the Σ83 (735)[11-2] symmetric tilt grain boundary in fcc Ag by r2SCAN → shortest Ag-Ag distance 2.68 Å